Q: What does a learned potential, quasi-harmonic to first order, on a structure that the potential relaxed and DFT didn't give for monoclinic Ga2Si2O7 in C2/c?
A: The α_L (directional avg., 300 K, ML potential) is 2.0 ppm/K, the linear thermal expansivity α averaged over 300–1000 K with a machine-learned force field is 3.3 ppm/K, the Grüneisen parameter γ at 300 K (MLIP) is 0.29 and the thermal pressure coefficient at 300 K from a machine-learning potential is 0.72 MPa/K.

Task: estimate the DFT (LDA) result for orthorhombic tantalum cobalt carbide (Ta4CoC2) in Cmcm.
Answer: repulsive spin-fluctuation interaction strength μ_s 0.31

Task: estimate the r2SCAN+rVV10 result for GeP2S6 in R3.
Answer: net magnetization 0.00 μB per atom

Task: estimate the DFT-r2SCAN result for MgCoNi in Cmcm.
Answer: volume per atom 13.1 Å^3/atom

Task: estimate the DFT-r2SCAN result for the (2-1-16) surface of rhombohedral manganese titanium selenide (MnTi3Se6) in R-3.
Answer: surface formation energy 0.40 J/m2

Task: estimate the r2SCAN+rVV10 result for the (221) surface of orthorhombic cesium telluride (Cs2Te3) in Cmc21.
Answer: surface formation energy 0.26 J/m2

Q: What does HSE06, on the structure from r2SCAN give for monoclinic sodium molybdenum nitride (Na3MoN3) in Cc?
A: The high-frequency dielectric constant (HSE06) is 4.38.

Task: estimate the r2SCAN+rVV10 result for monoclinic tantalum molybdenum sulfide (Ta3MoS8) in Cm.
Answer: volume per atom 19.1 Å^3/atom

Task: estimate the DFT-r2SCAN result for cubic iron copper indium nitride (Fe6CuInN2) in Fm-3m (remark: the magnetic order is undecided).
Answer: net magnetization 1.44 μB per atom

Task: estimate the r2SCAN+rVV10 result for ZnInAsS in R3m.
Answer: heat of formation -0.55 eV/atom

Task: estimate the r2SCAN+rVV10 result for rhombohedral yttrium indium selenide (YInSe2) in R-3m.
Answer: density 5.36 g/cm3, signed distance to the hull of all other phases (positive above) 33 meV per atom and cohesion energy 4.60 eV/atom

Task: estimate the Boltzmann equation in r2SCAN result for Ga4AsP3 in P-43m.
Answer: r2SCAN BTE coherent share of κ_lat at 300 K 0.39 %, r2SCAN Boltzmann-transport lattice thermal conductivity anisotropy (highest/lowest direction) at 300 K 1.00, smallest principal value of the lattice thermal conductivity tensor at 300 K from the Boltzmann transport equation with r²SCAN 50.25 W/(m K), mean relative phonon linewidth at 300 K (r2SCAN) 0.5 % and average κ_L (r2SCAN, 300 K) 50.25 W/(m K)

Q: What does Boltzmann equation in r2SCAN give for tetragonal Mg2SnGeP4 in I-4?
A: The r2SCAN BTE coherent share of κ_lat at 300 K is 0.58 %, the r2SCAN Boltzmann-transport lattice thermal conductivity anisotropy (highest/lowest direction) at 300 K is 1.09, the smallest principal value of the lattice thermal conductivity tensor at 300 K from the Boltzmann transport equation with r²SCAN is 17.55 W/(m K), the ⟨Γ/ω⟩ (phonon BTE, r2SCAN, 300 K) is 0.71 % and the average κ_L (r2SCAN, 300 K) is 18.1 W/(m K).

Q: What does DFT-r2SCAN give for the (010) surface of orthorhombic scandium nickel germanide (Sc9Ni5Ge8) in Immm (spin-restricted)?
A: The surface formation energy is 1.62 J/m2.

Task: estimate the r2SCAN's bands fitted to HSE06's (with spin-orbit coupling) result for orthorhombic ZrGeTe4 in Cmc21 (temperature: 600, bands: hse06, carriers: holes, doping: 19).
Answer: E_g of the adopted band structure in HSE06 with spin-orbit interaction 0.47 eV

Q: What does r2SCAN+rVV10 give for monoclinic rubidium tellurite in C2/m?
A: The heat of formation is -1.64 eV/atom.

Q: What does r2SCAN's bands fitted to HSE06's (with spin-orbit coupling) give for rhombohedral CdInPS in R3m?
A: The E_g of the adopted band structure in HSE06 with spin-orbit interaction is 1.49 eV.

Q: What does r2SCAN+rVV10 give for tetragonal sodium indium selenide (NaInSe2) in I-42d?
A: The static dielectric constant ε_0 is 8.1.

Q: What does r2SCAN with the coupling to phonons give for Ti2CN in R-3m (spin-orbit: if heavy)?
A: The Sommerfeld coefficient γ (r2SCAN, SOC-corrected where applicable) is 4.51 mJ/(mol K²).

Q: What does DFT-r2SCAN give for Y2CdS4 thiospinel?
A: The elastic shear modulus is 24 GPa and the Young modulus is 65 GPa.

Task: estimate the Boltzmann equation in the hybrid HSE06 result for monoclinic sodium copper iron oxide (Na3Cu2FeO6) in C2/m (temperature: 300, grain: 50).
Answer: average phonon broadening relative to mode frequency at 300 K from the BTE with the HSE06 hybrid functional 3.84 % and wave-like tunneling fraction of κ_L at 300 K from the Boltzmann transport equation with HSE06 11.24 %

Task: estimate the r2SCAN with the coupling to phonons result for tetragonal copper aluminum selenide (CuAl2Se4) in I-4 (spin-orbit: if heavy).
Answer: Sommerfeld coefficient γ (r2SCAN, SOC-corrected where applicable) 29.09 mJ/(mol K²)

Task: estimate the r2SCANh result for orthorhombic mercury cadmium sulfide (HgCd2S3) in Fdd2.
Answer: net magnetization 0.00 μB per atom

Q: What does DFT-r2SCAN give for hexagonal zinc scandium nitride (ZnSc4N3) in P63/mmc?
A: The smallest principal value of ħω_p is 1.25 eV, the plasma frequency anisotropy ω_p,mid/ω_p,max along the principal axes is 1, the solar absorptance of a flat surface is 52 %, the daylight transmittance at a film thickness of 10 nm is 63 %, the LSPR quality factor −ε′/ε″ (λ = 633 nm) is 0.07 and the 633 nm reflectivity is 25 %.

Task: estimate the r2SCAN+rVV10 with the gap of HSE06, with independent particles result for monoclinic mercury cadmium telluride (HgCd2Te3) in Cc.
Answer: 633 nm k value of the film 0.35 and film RI at 633 nm 3.21

Task: estimate the r2SCAN's bands fitted to HSE06's (with spin-orbit coupling) result for TeSe in P1.
Answer: E_g of the adopted band structure in HSE06 with spin-orbit interaction 0.86 eV

Q: What does DFT-r2SCAN give for tetragonal calcium nickel arsenide (Ca2Ni6As5) in I4/mmm?
A: The net magnetization is 0.00 μB per atom.

Q: What does Boltzmann equation in r2SCAN+U give for SrV2(AsO4)2F2 in P1 (remark: without scattering by spins)?
A: The r2SCAN+U Boltzmann-transport phonon thermal conductivity anisotropy factor (highest/lowest direction) at T = 300 K is 1.57, the lowest directional κ_L at 300 K (r2SCAN+U, phonon BTE) is 2.48 W/(m K) and the mean phonon thermal conductivity κ_ph at 300 K calculated using r2SCAN with a Hubbard U correction is 3.25 W/(m K).

Q: What does r2SCAN+rVV10 give for the (0001) surface of trigonal bismuth telluride (Bi4Te) in P-3m1?
A: The surface formation energy is 0.24 J/m2.

Task: estimate the derived from AMSET without the carriers' screening of phonons (r2SCAN's bands fitted to HSE06's, with spin-orbit coupling), and from the phonons' Boltzmann equation (r2SCAN) result for monoclinic Cu2ZnSiTeS3 in Cm.
Answer: p-type zT_max at 600 K with κ_lat extrapolated from 300 K 0.366

Q: What does DFT-r2SCAN give for rhombohedral zirconium aluminum oxide (Zr6AlO) in R-3?
A: The bulk modulus B is 114 GPa.

Q: What does DFT-HSE06 give for tetragonal lithium copper gallium telluride (LiCuGa2Te4) in I-4 (temperature: 300)?
A: The component of the lattice thermal conductivity tensor along c at 300 K (DFT-HSE06, BTE) is 7.69 W/(m K).